Task: estimate the HSE06 result for Ge substituting for Cu in 2H-YCuO2 in P63/mmc (1 in 8) (remark: doubtful: it includes the strain energy of another functional's geometry).
Answer: substitution energy 1.42 eV